First-principles data

r2SCAN+rVV10 run on HfTa4C5 (C2/m), neutral C vacancy (next to 6 Ta), 30-atom cell, from the pure elements (remark: doubtful: it includes the strain energy of another functional's geometry) finished: formation energy E_f = 0.79 eV
DFT-PBE run on SrNi₂As₂ (No. 139), Ni_As×, (001) biaxial strain ε = +3% (indexed on the ordered crystal's axes), 25 atoms per cell finished: average outward breathing displacement of the defect's nearest neighbours = -0.142 Å, greatest distance moved by any host atom = 0.242 Å
DFT-PBEsol run on wurtzite cadmium selenide, (11-20) slab, slab thickness = 8.6 Å finished: mean nearest-neighbour (NN) spacing = 2.579 Å, slab thickness between the outermost nuclei = 6.835 Å, smallest interatomic separation = 2.558 Å
DFT-PBEsol run on V₂FeCo₅N₂ (No. 69) finished: average volume per atom = 10.2 Å³/atom
DFT-PBEsol run on Ga₂AlSb₃ (No. 44), (010) slab, slab thickness = 13.0 Å finished: conduction band minimum below the vacuum level = 4.14 eV
AM05 run on RbNaHI (P4mm), (110) surface, 12.3 Å film finished: conduction band minimum below the vacuum level = 0.90 eV
MACE-MPA-0 (machine-learned potential) run on LaScNb₂O₈ (No. 5) finished: ΔHf = -3.16 eV/atom
HSE06@PBE run on beta-lead(II) fluoride, (111) slab, slab thickness = 3.5 Å finished: ionization potential (IP) = 8.09 eV
DFT-PBEsol run on benitoite (BaTiSi₃O₉), Baᵢ×, calculated in a cell of 28 atoms (remark: doubtful: the moment doesn't fit the electron count, so bands are partly filled on this k-mesh) finished: net magnetic moment of the simulation cell (spin only) = 1.29 μB, max. atomic spin moment ms = 1.086 μB
revPBE run on rutile tin dioxide, (100) slab, slab thickness = 9.5 Å (remark: doubtful: it includes the strain energy of another functional's geometry) finished: E_surf = 0.88 J/m2
DFT-PBE run on In₂GaAs₃ (No. 119), (100) slab, slab thickness = 8.4 Å finished: theoretical smallest direct gap = 0.867 eV
DFT-PBEsol run on FeCoMn₂ (No. 216) finished: magnetic moment per atom = 1.70 μB per atom